Crystal	Space group	Theory	Result
In8TeS7	R3m	r²SCAN+rVV10	shear modulus μ 15 GPa; modulus of elasticity in tension 38 GPa
CoWZr	Imma	DFT-r2SCAN	shear modulus μ 63 GPa; modulus of elasticity in tension 170 GPa
In2AgNaS4	Imma	DFT-r2SCAN	shear modulus μ 32 GPa; modulus of elasticity in tension 83 GPa
Sn2O(PO4)2	Pnma	DFT-r2SCAN	shear modulus μ 39 GPa; modulus of elasticity in tension 102 GPa
AlCrVTi	F-43m	DFT-r2SCAN	shear modulus μ 87 GPa; modulus of elasticity in tension 210 GPa
SnAlKSb2	P3m1	r²SCAN+rVV10	shear modulus μ 20 GPa; modulus of elasticity in tension 50 GPa
Tl2PdAs4Se6S2	P-1	r²SCAN+rVV10	shear modulus μ 11 GPa
CoNi2CsO6	P-31m	r²SCAN+U+rVV10	shear modulus μ 35 GPa; modulus of elasticity in tension 92 GPa